Relaxed structures from a DFT study of the reaction O-H* + Zr(NMe2)4 → O-Zr(NMe2)3* + HNMe2 (first ligand exchange) on hydroxylated bixbyite In2O3(111), with 3.4 bridging OH per nm²

They can include metastable forms and reference structures, such as a clean host or a free molecule. Learned potentials proposed many of the starting structures, and made any amorphous part.

A slab (C8H36In48N4O78Zr), relaxed in r2SCAN+rVV10 with the first 49 atoms held:
175
Lattice="14.3236 0 0 -7.1618 12.4046 0 0 0 27.5" pbc="T T F"
H 4.276 0.312 6.001
H 11.913 3.546 6
H 5.291 8.563 6
H 0.086 6.326 6.257
H -1.729 9.163 6.256
H 1.632 9.319 6.257
O 4.125 0.157 6.938
O 12.12 3.493 6.937
O 5.232 8.755 6.94
O -0.043 6.332 7.211
O 1.694 9.202 7.21
O -1.659 9.272 7.21
O 3.449 5.996 7.621
O -3.697 6.417 7.621
O 0.241 12.394 7.621
O 8.838 3.029 7.812
O 5.363 3.233 7.812
O 7.277 6.14 7.812
O 10.528 0.131 7.859
O 2.008 3.218 7.858
O 8.942 9.053 7.859
In -1.904 5.331 8.169
In 3.492 8.091 8.17
In -1.595 11.385 8.169
In 3.666 1.933 8.328
In 7.031 1.986 8.265
In 10.812 2.209 8.328
In 9.084 5.096 8.264
In 5.364 5.319 8.264
In 7 8.26 8.328
In -0.003 8.269 8.389
In 1.7 5.216 8.525
In -3.497 8.32 8.525
In 1.79 11.269 8.525
In 0.347 2.245 8.673
In -5.394 10.978 8.673
In 5.04 11.583 8.672
O 1.87 0.644 8.817
O 12.826 1.298 8.816
O 6.782 10.46 8.818
O -0.257 4.351 9.133
O 3.517 10.007 9.134
O -3.268 10.448 9.133
O 5.279 0.783 9.196
O 11.002 4.181 9.196
O 5.197 7.437 9.195
O -1.653 7.294 9.305
O 1.667 7.327 9.305
O -0.021 10.185 9.306
O 8.719 5.202 10.323
O 7.261 2.267 10.353
O 5.405 4.929 10.355
O 10.538 1.851 10.524
O 7.459 8.225 10.497
O 3.482 2.362 10.562
O 1.949 4.863 10.733
O -3.897 8.277 10.672
O 1.949 11.644 10.687
O 0.285 2.024 10.842
O -5.556 11.142 10.838
O 5.243 11.642 10.827
In 6.871 10.18 11.13
In 2.057 0.869 11.154
In 5.385 1.308 11.235
In 12.525 1.339 11.17
In 10.491 4.057 11.205
In 5.591 7.063 11.181
In -0.003 4.131 11.322
In -3.569 10.334 11.298
In 3.566 10.328 11.304
In 7.127 4.146 11.394
In 1.774 6.927 11.43
In 8.92 7 11.448
In -2.054 7.398 11.448
In 0.264 10.494 11.447
In 8.742 1.207 11.453
In 3.799 4.197 11.601
O -1.584 9.518 11.748
O -0.27 6.263 11.78
O 1.88 9.002 11.794
O 5.16 9.003 11.927
O -1.934 3.395 11.953
O -3.279 12.383 11.971
O 6.86 0.059 12.115
O 10.85 5.939 12.133
O 3.757 6.407 12.088
O 7.06 6.076 12.319
O 8.866 3.337 12.368
O 5.503 3.081 12.493
O 7.125 10.482 13.214
O 12.636 0.919 13.281
O 1.667 1.056 13.275
O 9.12 0.85 13.449
O -3.822 10.118 13.428
O 3.587 10.681 13.449
O 0.28 3.978 13.521
O 9.053 7.556 13.455
O 3.28 4.151 13.795
O -1.833 7.621 13.794
O 0.359 10.218 13.785
In -0.35 6.048 13.942
O 1.537 6.955 13.94
In -1.759 9.686 13.936
In 2.102 9.137 13.972
In -1.717 3.045 14.117
In 5.384 9.473 14.085
In -3.76 12.234 14.136
In 3.665 6.248 14.199
In 7.178 12.359 14.188
In 7.313 0.016 14.295
In -3.65 6.376 14.331
In 10.833 0.181 14.439
In 8.961 2.972 14.437
In 7.391 6.412 14.389
In 1.803 2.816 14.473
In 8.768 9.391 14.493
O 5.563 5.448 14.637
In 5.259 3.302 14.652
O -1.996 5.06 14.784
O 3.799 8.248 14.808
O -1.799 11.609 14.763
O 7.06 2.135 14.866
O 8.985 5.078 14.87
O 10.866 2.269 15.033
O 6.934 8.378 15.047
O -5.506 11.425 15.215
O 3.662 1.673 15.277
O -0.164 1.877 15.311
O 5.428 11.432 15.37
O -4.073 8.131 15.691
O 1.918 11.869 15.66
H -0.072 1.962 16.265
H 5.526 11.305 16.319
H 6.39 0.886 16.647
O 1.935 3.116 16.601
H -4.14 8.01 16.642
H 1.858 12.002 16.61
H 3.383 5.053 16.657
H -5.247 12.191 16.656
N 5.012 3.718 16.912
H 4.958 5.844 16.907
H 6.915 4.652 17.045
H 1.473 3.808 17.08
C 4.335 4.994 17.196
H 6.926 2.906 17.306
Zr 3.685 1.969 17.43
H -3.362 11.029 17.4
C 6.36 3.815 17.49
H -0.785 11.728 17.493
N 2.229 0.012 17.629
C 6.352 0.417 17.632
H -4.921 10.312 17.875
C -4.25 11.17 18.017
H 0.443 1.033 18.085
H 7.274 0.708 18.164
H 4.099 5.081 18.264
C 1.017 0.174 18.435
N 5.175 0.844 18.357
H 7.543 11.685 18.379
H 6.312 3.992 18.573
H 0.861 3.014 18.887
H -3.951 11.213 19.063
N 2.934 2.804 19.211
H 1.28 0.354 19.479
C 1.645 3.348 19.568
H 1.648 4.453 19.571
C 5.219 0.329 19.707
H -1.805 11.641 19.714
H 4.905 2.882 19.965
H 4.3 0.558 20.247
C 3.896 3.2 20.227
H 6.063 0.754 20.274
H 3.915 4.293 20.357
H 1.344 3.04 20.581
H 3.649 2.77 21.211

A slab (C8H36In48N4O78Zr), relaxed in r2SCAN+rVV10 with the first 49 atoms held:
175
Lattice="14.3236 0 0 -7.1618 12.4046 0 0 0 27.5" pbc="T T F"
H 4.276 0.312 6.001
H 11.913 3.546 6
H 5.291 8.563 6
H 0.086 6.326 6.257
H -1.729 9.163 6.256
H 1.632 9.319 6.257
O 4.125 0.157 6.938
O 12.12 3.493 6.937
O 5.232 8.755 6.94
O -0.043 6.332 7.211
O 1.694 9.202 7.21
O -1.659 9.272 7.21
O 3.449 5.996 7.622
O -3.696 6.416 7.621
O 0.241 12.394 7.621
O 8.838 3.029 7.812
O 5.363 3.233 7.812
O 7.277 6.14 7.812
O 10.528 0.13 7.859
O 2.008 3.218 7.858
O 8.942 9.052 7.859
In -1.904 5.331 8.169
In 3.492 8.091 8.17
In -1.595 11.385 8.169
In 3.666 1.933 8.328
In 7.031 1.986 8.265
In 10.812 2.209 8.328
In 9.084 5.096 8.264
In 5.364 5.319 8.264
In 7 8.26 8.328
In -0.003 8.269 8.389
In 1.7 5.216 8.525
In -3.497 8.32 8.525
In 1.79 11.269 8.525
In 0.347 2.245 8.673
In -5.394 10.978 8.673
In 5.04 11.583 8.672
O 1.87 0.644 8.817
O 12.826 1.298 8.816
O 6.782 10.46 8.818
O -0.257 4.351 9.133
O 3.517 10.007 9.134
O -3.268 10.448 9.133
O 5.279 0.783 9.196
O 11.002 4.181 9.196
O 5.198 7.437 9.195
O -1.653 7.294 9.305
O 1.667 7.327 9.305
O -0.021 10.185 9.306
O 7.323 2.252 10.324
O 5.458 4.938 10.324
O 8.728 5.203 10.334
O 10.552 1.84 10.535
O 3.472 2.353 10.523
O 7.455 8.213 10.522
O 1.938 4.897 10.692
O -3.904 8.278 10.689
O 1.963 11.641 10.701
O 0.297 2.027 10.843
O -5.558 11.141 10.843
O 5.247 11.642 10.852
In 2.05 0.872 11.169
In 5.387 1.313 11.184
In 12.547 1.344 11.15
In 10.507 4.044 11.206
In 5.574 7.072 11.203
In 6.885 10.188 11.16
In 0.005 4.148 11.31
In -3.579 10.336 11.306
In 3.553 10.301 11.339
In 7.166 4.129 11.364
In 8.765 1.191 11.472
In 3.814 4.233 11.452
In 1.791 6.951 11.478
In 8.909 6.985 11.459
In -2.055 7.393 11.453
In 0.284 10.465 11.462
O -0.29 6.257 11.779
O 1.877 9.022 11.848
O -1.607 9.532 11.766
O -1.925 3.387 11.939
O 5.205 9.039 11.938
O -3.271 12.392 11.95
O 6.851 0.069 12.052
O 10.852 5.923 12.133
O 3.776 6.415 12.114
O 5.608 3.041 12.383
O 8.893 3.293 12.377
O 7.002 6.025 12.375
O 12.678 0.949 13.285
O 1.636 0.98 13.315
O 7.212 10.476 13.297
O 9.083 0.788 13.531
O 0.272 3.95 13.489
O 3.328 4.071 13.455
O 9.042 7.471 13.461
O -3.879 10.195 13.481
O 3.571 10.628 13.507
O 1.506 6.976 13.82
O -1.851 7.631 13.808
O 0.341 10.316 13.762
In -1.771 9.699 13.941
In -0.336 6.039 13.953
In -1.681 3.062 14.099
In 5.383 9.414 14.095
In -3.715 12.344 14.108
In 7.178 0.07 14.169
In 2.068 9.111 14.17
In 7.161 12.385 14.233
In 3.525 6.054 14.303
In -3.657 6.344 14.326
In 10.914 0.16 14.379
In 8.963 2.95 14.448
In 5.213 3.174 14.449
In 7.292 6.281 14.446
In 1.89 2.933 14.465
In 8.764 9.285 14.454
O 3.876 8.098 14.746
O -1.993 5.059 14.779
O -1.833 11.63 14.786
O 7.039 2.113 14.897
O 8.966 5.037 14.892
O 5.486 5.222 14.902
O 3.67 1.838 15.042
O 10.893 2.259 14.995
O 6.943 8.288 15.035
O 5.487 11.428 15.335
O 0.018 1.937 15.401
O -5.481 11.402 15.406
O 2.209 4.748 15.71
O -4.088 8.125 15.698
O 2.412 11.969 16.04
H -0.521 8.812 16.186
H 1.286 7.06 16.294
H 5.251 11.246 16.285
H -0.132 1.936 16.353
H -0.075 10.521 16.358
H -5.419 11.517 16.36
H 9.457 0.411 16.492
N 1.567 9.171 16.457
H 2.43 4.675 16.643
H -4.235 7.971 16.636
C 0.162 9.513 16.701
C 1.773 7.795 16.946
H 2.838 7.553 16.954
H 4.989 8.654 17.206
H 6.465 9.59 17.22
H 7.397 0.343 17.333
H -0.088 9.435 17.77
C 5.531 9.417 17.774
Zr 2.641 10.629 17.814
N 4.745 10.638 17.898
H 1.372 7.68 17.957
H 8.046 1.742 18.195
H 6.422 11.897 18.191
C 7.798 0.674 18.295
H 12.035 0.164 18.727
C 5.457 11.647 18.664
N 1.776 12.286 18.702
H 5.801 9.001 18.755
H 6.978 0.607 19.028
H 3.853 8.207 19.337
N 2.193 9.495 19.521
H 5.679 11.31 19.687
C 9.4 0.267 20.02
H 9.783 1.299 20.029
H 2.417 7.445 20.023
C 2.994 8.383 19.986
H 0.421 10.491 20.041
H 0.385 8.739 20.324
C 1.023 9.638 20.359
H 3.039 12.011 20.36
H 8.593 0.213 20.766
H 3.376 8.559 21.004
H 1.295 9.786 21.416

A slab (C6H29In48N3O78Zr), relaxed in r2SCAN+rVV10 with the first 49 atoms held:
165
Lattice="14.3236 0 0 -7.1618 12.4046 0 0 0 27.5" pbc="T T F"
H 4.276 0.312 6.001
H 11.913 3.546 6
H 5.291 8.563 6
H 0.086 6.326 6.257
H -1.729 9.163 6.256
H 1.632 9.319 6.257
O 4.125 0.157 6.938
O 12.12 3.493 6.937
O 5.232 8.755 6.94
O -0.043 6.332 7.211
O 1.694 9.202 7.21
O -1.659 9.272 7.21
O 3.449 5.996 7.621
O -3.697 6.417 7.621
O 0.241 12.394 7.621
O 8.838 3.029 7.812
O 5.363 3.233 7.812
O 7.277 6.14 7.812
O 10.528 0.131 7.859
O 2.008 3.218 7.858
O 8.942 9.053 7.859
In -1.904 5.331 8.169
In 3.492 8.091 8.17
In -1.595 11.385 8.169
In 3.666 1.933 8.328
In 7.031 1.986 8.265
In 10.812 2.209 8.328
In 9.084 5.096 8.264
In 5.364 5.319 8.264
In 7 8.26 8.328
In -0.003 8.269 8.389
In 1.7 5.216 8.525
In -3.497 8.32 8.525
In 1.79 11.269 8.525
In 0.347 2.245 8.673
In -5.394 10.978 8.673
In 5.04 11.583 8.672
O 1.87 0.644 8.817
O 12.826 1.298 8.816
O 6.782 10.46 8.818
O -0.257 4.351 9.133
O 3.517 10.007 9.134
O -3.268 10.448 9.133
O 5.279 0.783 9.196
O 11.002 4.181 9.196
O 5.197 7.437 9.195
O -1.653 7.294 9.305
O 1.667 7.327 9.305
O -0.021 10.185 9.306
O 5.451 4.94 10.328
O 8.726 5.164 10.35
O 7.342 2.224 10.352
O 3.473 2.35 10.506
O 7.449 8.209 10.517
O 10.534 1.839 10.56
O 1.94 4.888 10.676
O -3.899 8.277 10.683
O 1.967 11.66 10.727
O 0.287 2.024 10.839
O -5.549 11.131 10.832
O 5.256 11.637 10.84
In 2.063 0.866 11.145
In 5.404 1.312 11.183
In 12.539 1.343 11.153
In 10.494 4.019 11.233
In 5.559 7.059 11.202
In 6.896 10.184 11.176
In -0.004 4.149 11.299
In -3.573 10.335 11.306
In 3.577 10.318 11.306
In 7.166 4.106 11.394
In 8.903 6.977 11.445
In -2.061 7.394 11.446
In 0.273 10.482 11.436
In 3.802 4.221 11.465
In 1.777 6.922 11.45
In 8.78 1.197 11.585
O -0.297 6.273 11.754
O 1.861 9.028 11.776
O -1.583 9.539 11.789
O -3.231 12.381 11.931
O -1.925 3.375 11.963
O 5.195 9.029 11.95
O 6.883 0.057 12.095
O 10.841 5.92 12.115
O 3.752 6.42 12.134
O 5.558 3.058 12.357
O 6.996 6.021 12.36
O 8.894 3.246 12.482
O 1.669 0.948 13.239
O 12.583 0.904 13.273
O 7.198 10.506 13.293
O 0.302 4.036 13.437
O 9.026 7.517 13.427
O 3.266 4.053 13.469
O -3.882 10.192 13.457
O 3.564 10.624 13.478
O 9.082 0.782 13.736
O 1.473 6.997 13.8
O -1.873 7.622 13.787
In -0.361 6.046 13.941
In 2.091 9.067 13.947
O 0.371 10.262 13.916
In -1.798 9.675 13.967
In -1.564 3.04 14.113
In 5.374 9.399 14.116
In -3.733 12.342 14.091
In 0.016 0.05 14.229
In 7.106 0.062 14.208
In 3.467 6.046 14.333
In 10.643 6.355 14.289
In 10.947 0.101 14.403
In 5.111 3.179 14.425
In 7.256 6.304 14.424
In 8.74 9.316 14.436
In 1.807 2.901 14.505
In 8.864 2.969 14.637
O 6.885 2.09 14.777
O -2.006 5.06 14.786
O 8.941 5.107 14.818
O 3.778 8.133 14.769
O -1.867 11.59 14.801
O 5.444 5.237 14.879
O 6.921 8.291 15.036
O 3.611 1.821 15.06
O 11.016 2.363 15.169
O 0 1.948 15.263
O 5.582 11.316 15.325
O -5.46 11.407 15.382
O 2.159 4.809 15.709
O -4.096 8.153 15.666
H 5.324 11.296 16.254
H -5.395 11.546 16.332
O 3.237 12.319 16.461
H -0.86 1.998 16.641
H 2.364 4.784 16.648
H -4.206 8.036 16.614
N 8.896 2.865 16.947
H -1.561 4.206 16.976
H 10.33 4.419 17.06
Zr 10.688 1.625 17.187
H 7.339 1.482 17.279
H 8.687 4.955 17.319
H 6.849 3.167 17.419
N 12.943 2.18 17.545
C 9.376 4.128 17.519
C 7.664 2.462 17.625
C -1.15 3.614 17.799
H -0.076 3.824 17.864
H 13.432 0.294 18.347
C -0.716 1.35 18.561
H 0.364 1.534 18.562
H 9.501 4.04 18.608
H 7.822 2.422 18.711
H -1.618 3.916 18.738
H 2.592 11.814 18.888
N 10.44 1.368 19.252
H 13.203 1.565 19.549
C 9.904 0.099 19.721
H 11.075 3.209 20.051
H 8.937 0.232 20.231
C 10.643 2.257 20.37
H 3.421 12.022 20.443
H 9.701 2.483 20.895
H 11.321 1.821 21.122

A slab (C6H29In48N3O78Zr), relaxed in r2SCAN+rVV10 with the first 49 atoms held:
165
Lattice="14.3236 0 0 -7.1618 12.4046 0 0 0 27.5" pbc="T T F"
H 4.276 0.312 6.001
H 11.913 3.546 6
H 5.291 8.563 6
H 0.086 6.326 6.257
H -1.729 9.163 6.256
H 1.632 9.319 6.257
O 4.125 0.157 6.938
O 12.12 3.493 6.937
O 5.232 8.755 6.94
O -0.043 6.332 7.211
O 1.694 9.202 7.21
O -1.659 9.272 7.21
O 3.449 5.996 7.621
O -3.697 6.417 7.621
O 0.241 12.394 7.621
O 8.838 3.029 7.812
O 5.363 3.233 7.812
O 7.277 6.14 7.812
O 10.528 0.131 7.859
O 2.008 3.218 7.858
O 8.942 9.053 7.859
In -1.904 5.331 8.169
In 3.492 8.091 8.17
In -1.595 11.385 8.169
In 3.666 1.933 8.328
In 7.031 1.986 8.265
In 10.812 2.209 8.328
In 9.084 5.096 8.264
In 5.364 5.319 8.264
In 7 8.26 8.328
In -0.003 8.269 8.389
In 1.7 5.216 8.525
In -3.497 8.32 8.525
In 1.79 11.269 8.525
In 0.347 2.245 8.673
In -5.394 10.978 8.673
In 5.04 11.583 8.672
O 1.87 0.644 8.817
O 12.826 1.298 8.816
O 6.782 10.46 8.818
O -0.257 4.351 9.133
O 3.517 10.007 9.134
O -3.268 10.448 9.133
O 5.279 0.783 9.196
O 11.002 4.181 9.196
O 5.197 7.437 9.195
O -1.653 7.294 9.305
O 1.667 7.327 9.305
O -0.021 10.185 9.306
O 7.268 2.263 10.35
O 8.712 5.21 10.328
O 5.414 4.93 10.351
O 10.544 1.846 10.517
O 7.458 8.218 10.507
O 3.484 2.358 10.56
O 1.949 4.867 10.726
O -3.902 8.277 10.676
O 1.953 11.638 10.684
O 0.285 2.03 10.84
O -5.555 11.14 10.84
O 5.249 11.641 10.831
In 6.878 10.181 11.145
In 2.052 0.87 11.153
In 5.392 1.304 11.233
In 12.53 1.337 11.176
In 10.493 4.058 11.203
In 5.593 7.065 11.183
In -0.018 4.144 11.306
In -3.569 10.33 11.299
In 3.573 10.328 11.306
In 8.75 1.202 11.445
In 7.132 4.142 11.394
In 1.777 6.923 11.436
In -2.059 7.401 11.45
In 0.27 10.489 11.448
In 8.913 6.998 11.465
In 3.805 4.199 11.585
O -0.277 6.275 11.776
O 1.889 9.001 11.789
O -1.584 9.521 11.754
O -1.943 3.388 11.95
O 5.173 9.008 11.931
O -3.279 12.38 11.963
O 6.865 0.053 12.114
O 10.843 5.942 12.134
O 3.767 6.411 12.094
O 8.876 3.332 12.361
O 7.028 6.059 12.357
O 5.523 3.076 12.481
O 7.145 10.481 13.24
O 12.659 0.914 13.293
O 1.65 1.051 13.272
O 9.157 0.825 13.425
O -3.82 10.121 13.438
O 0.253 4.002 13.477
O 9.035 7.546 13.47
O 3.602 10.666 13.458
O 3.295 4.145 13.735
O -1.842 7.628 13.802
O 0.373 10.212 13.781
In -0.358 6.056 13.947
O 1.537 6.948 13.916
In -1.748 9.691 13.941
In 2.113 9.119 13.964
In -1.711 3.048 14.117
In 5.39 9.462 14.091
In -3.75 12.236 14.113
In 3.659 6.215 14.208
In -7.129 12.361 14.229
In 7.343 0.007 14.29
In -3.662 6.376 14.333
In 10.857 0.174 14.435
In 1.773 2.869 14.403
In 8.991 2.965 14.424
In 7.356 6.385 14.426
In 8.768 9.386 14.505
In 5.3 3.239 14.636
O 7.113 2.105 14.816
O -2.011 5.062 14.769
O 5.527 5.393 14.779
O 3.806 8.222 14.8
O -1.778 11.609 14.786
O 8.973 5.069 14.879
O 10.879 2.262 15.036
O 6.931 8.363 15.06
O 3.696 1.679 15.169
O -0.155 1.909 15.325
O -5.478 11.428 15.262
O 5.443 11.427 15.382
O -4.081 8.127 15.711
O 1.94 11.874 15.666
H -0.037 2.147 16.252
H 5.531 11.303 16.333
O 1.883 3.436 16.462
H -4.213 7.958 16.648
H 1.892 12.027 16.613
H -5.007 12.15 16.64
N 5.198 3.257 16.945
H 5.805 1.23 17.046
H -2.748 11.642 16.98
Zr 3.223 2.334 17.187
H 7.101 2.37 17.319
H 4.812 5.303 17.276
H 6.509 4.854 17.425
N 2.573 0.104 17.545
C 6.038 2.196 17.512
C 5.483 4.519 17.625
C -3.469 11.583 17.8
H -3.831 10.551 17.861
H 0.694 0.632 18.341
H 5.893 2.126 18.601
H -6.03 11.326 18.557
C -5.644 12.353 18.558
H 5.362 4.404 18.711
H -2.974 11.832 18.741
H 1.813 4.284 18.883
N 3.127 2.679 19.253
H 1.903 0.188 19.547
C 2.319 3.796 19.718
H 4.373 1.185 20.056
H 2.933 4.552 20.232
C 3.779 2.046 20.373
H 1.551 3.465 20.435
H 4.457 2.736 20.9
H 3.053 1.69 21.123

A slab (C6H29In48N3O78Zr), relaxed in r2SCAN+rVV10 with the first 49 atoms held:
165
Lattice="14.3236 0 0 -7.1618 12.4046 0 0 0 27.5" pbc="T T F"
H 4.276 0.312 6.001
H 11.913 3.546 6
H 5.291 8.563 6
H 0.086 6.326 6.257
H -1.729 9.163 6.256
H 1.632 9.319 6.257
O 4.125 0.157 6.938
O 12.12 3.493 6.937
O 5.232 8.755 6.94
O -0.043 6.332 7.211
O 1.694 9.202 7.21
O -1.659 9.272 7.21
O 3.449 5.996 7.622
O -3.696 6.416 7.621
O 0.241 12.394 7.621
O 8.838 3.029 7.812
O 5.363 3.233 7.812
O 7.277 6.14 7.812
O 10.528 0.13 7.859
O 2.008 3.218 7.858
O 8.942 9.052 7.859
In -1.904 5.331 8.169
In 3.492 8.091 8.17
In -1.595 11.385 8.169
In 3.666 1.933 8.328
In 7.031 1.986 8.265
In 10.812 2.209 8.328
In 9.084 5.096 8.264
In 5.364 5.319 8.264
In 7 8.26 8.328
In -0.003 8.269 8.389
In 1.7 5.216 8.525
In -3.497 8.32 8.525
In 1.79 11.269 8.525
In 0.347 2.245 8.673
In -5.394 10.978 8.673
In 5.04 11.583 8.672
O 1.87 0.644 8.817
O 12.826 1.298 8.816
O 6.782 10.46 8.818
O -0.257 4.351 9.133
O 3.517 10.007 9.134
O -3.268 10.448 9.133
O 5.279 0.783 9.196
O 11.002 4.181 9.196
O 5.198 7.437 9.195
O -1.653 7.294 9.305
O 1.667 7.327 9.305
O -0.021 10.185 9.306
O 7.268 2.263 10.35
O 8.712 5.21 10.328
O 5.414 4.93 10.352
O 10.544 1.846 10.517
O 7.458 8.218 10.507
O 3.485 2.358 10.56
O 1.949 4.867 10.727
O -3.902 8.276 10.676
O 1.953 11.639 10.683
O 0.285 2.03 10.839
O -5.555 11.14 10.84
O 5.249 11.641 10.831
In 6.878 10.181 11.145
In 2.053 0.87 11.153
In 5.393 1.304 11.233
In 12.53 1.337 11.176
In 10.493 4.058 11.203
In 5.593 7.065 11.183
In -0.018 4.144 11.306
In -3.569 10.33 11.299
In 3.573 10.328 11.307
In 8.75 1.202 11.445
In 7.132 4.142 11.394
In 1.777 6.924 11.436
In 0.27 10.489 11.446
In 8.913 6.997 11.465
In -2.058 7.401 11.45
In 3.805 4.199 11.585
O -0.277 6.275 11.776
O 1.889 9.002 11.789
O -1.583 9.521 11.754
O 5.173 9.008 11.931
O -1.943 3.388 11.95
O -3.278 12.38 11.963
O 6.866 0.052 12.115
O 10.843 5.942 12.134
O 3.767 6.412 12.094
O 8.876 3.333 12.361
O 7.027 6.058 12.357
O 5.524 3.076 12.482
O 7.145 10.481 13.24
O 12.66 0.915 13.293
O 1.651 1.051 13.272
O 9.158 0.825 13.426
O -3.819 10.121 13.437
O 0.254 4.002 13.476
O 9.035 7.546 13.47
O 3.602 10.667 13.458
O 3.295 4.145 13.734
O -1.842 7.628 13.801
O 0.373 10.212 13.786
In -0.358 6.057 13.947
O 1.537 6.949 13.916
In -1.747 9.691 13.941
In 2.114 9.12 13.966
In -1.711 3.048 14.116
In 5.391 9.463 14.091
In -3.749 12.236 14.112
In 3.659 6.215 14.208
In -7.128 12.361 14.229
In 7.343 0.006 14.29
In -3.662 6.376 14.334
In 10.857 0.174 14.436
In 1.774 2.87 14.403
In 8.992 2.965 14.423
In 7.356 6.384 14.426
In 8.769 9.385 14.506
In 5.299 3.239 14.636
O 7.113 2.105 14.817
O -2.011 5.062 14.769
O 5.526 5.392 14.781
O 3.807 8.222 14.8
O -1.778 11.609 14.786
O 8.973 5.068 14.879
O 10.88 2.262 15.037
O 6.931 8.363 15.059
O 3.697 1.679 15.169
O -0.154 1.909 15.325
O -5.477 11.428 15.263
O 5.443 11.427 15.382
O -4.081 8.127 15.712
O 1.942 11.873 15.666
H -0.039 2.146 16.253
H 5.532 11.303 16.333
O 1.886 3.436 16.461
H -4.218 7.956 16.648
H 1.894 12.026 16.614
H -4.999 12.146 16.641
N 5.198 3.256 16.946
H 5.803 1.229 17.045
H -2.737 11.648 16.974
Zr 3.224 2.332 17.188
H 7.101 2.367 17.314
H 4.814 5.302 17.278
H 6.51 4.852 17.427
N 2.58 0.1 17.546
C 6.039 2.194 17.511
C 5.484 4.517 17.627
C -3.454 11.587 17.798
H -3.809 10.552 17.862
H 0.697 0.606 18.343
H 5.897 2.124 18.6
H -6.006 11.306 18.559
C -5.633 12.337 18.56
H 5.363 4.401 18.713
H -2.957 11.84 18.736
H 1.812 4.282 18.878
N 3.127 2.679 19.253
H 1.912 0.177 19.55
C 2.321 3.799 19.714
H 4.377 1.19 20.06
H 2.938 4.558 20.22
C 3.784 2.053 20.374
H 1.556 3.474 20.437
H 4.465 2.747 20.894
H 3.062 1.702 21.129

A slab (C6H29In48N3O78Zr), relaxed in r2SCAN+rVV10 with the first 49 atoms held:
165
Lattice="14.3236 0 0 -7.1618 12.4046 0 0 0 27.5" pbc="T T F"
H 4.276 0.312 6.001
H 11.913 3.546 6
H 5.291 8.563 6
H 0.086 6.326 6.257
H -1.729 9.163 6.256
H 1.632 9.319 6.257
O 4.125 0.157 6.938
O 12.12 3.493 6.937
O 5.232 8.755 6.94
O -0.043 6.332 7.211
O 1.694 9.202 7.21
O -1.659 9.272 7.21
O 3.449 5.996 7.622
O -3.696 6.416 7.621
O 0.241 12.394 7.621
O 8.838 3.029 7.812
O 5.363 3.233 7.812
O 7.277 6.14 7.812
O 10.528 0.13 7.859
O 2.008 3.218 7.858
O 8.942 9.052 7.859
In -1.904 5.331 8.169
In 3.492 8.091 8.17
In -1.595 11.385 8.169
In 3.666 1.933 8.328
In 7.031 1.986 8.265
In 10.812 2.209 8.328
In 9.084 5.096 8.264
In 5.364 5.319 8.264
In 7 8.26 8.328
In -0.003 8.269 8.389
In 1.7 5.216 8.525
In -3.497 8.32 8.525
In 1.79 11.269 8.525
In 0.347 2.245 8.673
In -5.394 10.978 8.673
In 5.04 11.583 8.672
O 1.87 0.644 8.817
O 12.826 1.298 8.816
O 6.782 10.46 8.818
O -0.257 4.351 9.133
O 3.517 10.007 9.134
O -3.268 10.448 9.133
O 5.279 0.783 9.196
O 11.002 4.181 9.196
O 5.198 7.437 9.195
O -1.653 7.294 9.305
O 1.667 7.327 9.305
O -0.021 10.185 9.306
O 7.318 2.248 10.326
O 5.443 4.945 10.33
O 8.731 5.191 10.334
O 3.458 2.354 10.532
O 7.458 8.206 10.521
O 10.551 1.83 10.55
O 1.949 4.907 10.695
O -3.899 8.272 10.685
O 1.944 11.649 10.699
O 0.301 2.035 10.843
O -5.555 11.141 10.832
O 5.247 11.644 10.847
In 6.891 10.191 11.142
In 2.033 0.867 11.197
In 5.365 1.321 11.181
In 12.558 1.34 11.154
In 10.51 4.028 11.209
In 5.583 7.067 11.201
In 0.009 4.156 11.311
In -3.584 10.336 11.305
In 3.54 10.314 11.329
In 7.162 4.122 11.357
In 8.755 1.188 11.5
In 3.812 4.232 11.472
In 1.803 6.952 11.471
In 8.923 6.975 11.451
In -2.045 7.391 11.457
In 0.26 10.476 11.458
O -0.266 6.264 11.795
O 1.851 9.022 11.834
O -1.62 9.532 11.766
O -1.913 3.378 11.936
O 5.198 9.042 11.915
O 6.832 0.082 12.044
O -3.286 12.397 11.962
O 10.882 5.903 12.123
O 3.786 6.449 12.156
O 5.591 3.05 12.384
O 8.885 3.275 12.377
O 7.014 6.016 12.364
O 1.581 0.938 13.35
O 12.702 0.934 13.293
O 7.251 10.465 13.262
O 9.096 7.444 13.446
O 0.282 3.957 13.491
O 3.306 4.092 13.47
O -3.888 10.189 13.473
O 3.514 10.651 13.46
O 9.037 0.769 13.595
O 1.543 7.001 13.846
O -1.824 7.63 13.807
O 0.293 10.334 13.759
In -0.302 6.051 13.975
In 5.455 9.411 14.034
In -1.796 9.696 13.952
In -1.66 3.074 14.097
In 2.027 9.136 14.107
In -3.768 12.337 14.12
In 7.089 0.096 14.158
In 10.95 0.192 14.338
In 3.526 6.097 14.333
In -3.629 6.324 14.325
In 7.092 12.304 14.323
In 7.317 6.248 14.432
In 8.785 9.254 14.444
In 1.873 2.922 14.47
In 8.946 2.936 14.453
In 5.175 3.193 14.45
O -1.958 5.071 14.796
O -1.885 11.631 14.792
O 6.997 2.136 14.89
O 10.9 2.302 14.926
O 8.977 5.019 14.892
O 5.466 5.248 14.888
O 3.89 8.238 14.882
O 6.981 8.242 14.946
O 3.644 1.842 15.037
O -0.014 1.916 15.416
O 5.375 11.194 15.384
O -5.513 11.356 15.428
O 2.199 4.779 15.706
O -4.062 8.113 15.687
O 2.901 11.97 16.162
H -0.176 1.952 16.366
N 1.85 9.328 16.387
H 0.735 11.118 16.448
H -5.479 11.421 16.389
H -4.167 7.995 16.635
H -0.238 9.647 16.637
H 9.718 0.242 16.747
H 2.329 4.748 16.658
H 2.587 7.373 16.727
H 0.826 7.48 16.728
Zr 3.964 10.137 16.701
C 0.726 10.12 16.881
H 4.697 6.962 17.004
C 1.75 8.005 17.016
H 6.44 7.073 17.197
N 5.403 8.879 17.488
C 5.481 7.444 17.588
H 7.476 9.191 17.587
H 0.772 10.229 17.974
H 1.741 8.095 18.112
C 6.551 9.493 18.108
H 6.479 10.584 18.07
H 10.797 0.57 18.303
H 5.401 7.102 18.634
N 3.677 10.886 18.629
C 3.34 12.232 19.047
H 6.658 9.204 19.166
H 2.266 12.358 19.262
H 3.916 8.988 19.502
C 3.661 10.01 19.785
H 11.035 0.087 19.973
H 2.67 9.993 20.267
H 4.379 10.339 20.553
